Simulation summary

r²SCAN+rVV10 predicts that Sb₂Se₃(100) on a BiSe₂(100) substrate has a W_sep of 0.45 J m⁻², a shortest film–substrate distance of 2.90 Å and an interfacial dipole energy of -0.54 eV.

r²SCAN+rVV10 gives Na(110) on TiSi(110) (FeB structure) a W_sep of 1.10 J m⁻², a work of adhesion (lesser of the work of separation and twice the metal surface energy) of 0.53 J m⁻², a wetting angle θ of 0 ° and an interlayer distance at the interface of 2.14 Å.

r²SCAN+rVV10 predicts that SrSn₂As₂(0001) on a MgCu₂(111) substrate has a W_sep of 1.27 J m⁻², a shortest film–substrate distance of 2.65 Å and a work function difference (SrSn₂As₂ minus MgCu₂) of -0.72 eV.

r²SCAN+rVV10 gives β-W(110) on a Ti₅Si₃(10-10) substrate a W_sep of 5.28 J m⁻², a shortest film–substrate distance of 2.62 Å and a work function difference (W minus Ti₅Si₃) of 1.07 eV.

r²SCAN+rVV10 predicts that bilayer CoSe (remark: this method failed a lab check: work of separation) has a work of separation W_sep of 0.415 J m⁻².

r²SCAN+rVV10 predicts that YVO₄(110) on a ScN(100) substrate has a W_sep of 1.11 J m⁻², a shortest film–substrate distance of 1.75 Å and an interfacial dipole energy of 0.51 eV.

r²SCAN+rVV10 predicts that cubic SrZrO₃(100) on an IrP₃(100) substrate has a W_sep of 1.20 J m⁻², a shortest film–substrate distance of 1.60 Å and an interfacial dipole energy of -1.43 eV.

r²SCAN+rVV10 predicts that P63/mmc Zr(0001) on F-43m GaSb(111)A (remark: this method failed a lab check: work of separation) has a W_sep of 2.55 J m⁻².

r²SCAN+rVV10 predicts that Pnma YCuS2(101) on P63mc CdSe(11-20) has a W_sep of 0.44 J m⁻², a shortest film–substrate distance of 2.43 Å and an interfacial dipole energy of 0.05 eV.

r²SCAN+rVV10 gives Pbam Ti9Se2(010) on Pa-3 SrN2O6(100) (remark: this method failed a lab check: work of separation) a W_sep of 3.81 J m⁻².

r²SCAN+rVV10 gives Pnma Pt3Ge2(001) on P2/c ScTaO4(11-1) (remark: this method failed a lab check: work of separation) a W_sep of 0.69 J m⁻².

r²SCAN+rVV10 predicts that I4/mcm Nb5Ge3(110) on R-3m BaTiF6(01-12) (remark: this method failed a lab check: work of separation) has a W_sep of 1.03 J m⁻².

r²SCAN+rVV10 predicts that Zn(0001) on a Pt₃Ge(101) substrate has a W_sep of 2.52 J m⁻², a shortest film–substrate distance of 2.46 Å and a work function difference (Zn minus Pt₃Ge) of -1.06 eV.

r²SCAN+rVV10 gives cubic CdS(110) on an InAs(110) substrate, coincidence cell 2 a W_sep of 0.52 J m⁻², a shortest cross-interface distance d_min of 2.33 Å and a dipole at the interface of 0.13 eV.

r²SCAN+rVV10 predicts that NiAl(110) on a Zr-terminated orthorhombic perovskite-type SrZrO₃(010) substrate (remark: this method failed a lab check: a work of adhesion's change between two substrates) has a W_sep of 1.29 J m⁻², a work of adhesion (lesser of the work of separation and twice the metal surface energy) of 1.29 J m⁻² and a wetting angle θ of 111 °.

r²SCAN+rVV10 predicts that Sb₂Se₃(100) on an AlInAs₂(100) [zincblende (110)] substrate has a W_sep of 0.40 J m⁻², a shortest film–substrate distance of 2.53 Å and an interfacial dipole energy of -0.71 eV.